First-principles data

According to transition-state theory on HSE06-D3(BJ)//r2SCAN+rVV10, the reaction N-H* + Si(nPr)(OMe)3 → N-Si(nPr)(OMe)2* + MeOH (Si(nPr)(OMe)3 = trimethoxy(propyl)silane) on a-Si₃N₄ with 4.3 NH₂/nm² and 4.3 NH/nm² (at a gas pressure of 10 Pa, in a 1.16 nm² simulation cell) (remark: r2SCAN+rVV10 missed its lab check on sticking probabilities; its edge-sharing tetrahedra may be unusually reactive; one patch of a glass that a learned potential made; the slab has a lower form) has an Arrhenius activation energy of the reaction from the adsorbed state at 250 °C of 1.31 eV, a log10 of the rate constant from the adsorbed state in s⁻¹ at 250 °C of -1.7, a log10 of the reverse rate constant in s⁻¹ at 250 °C of -1.1 and a log10 of the fraction of impinging molecules that react at 250 °C of -13.0.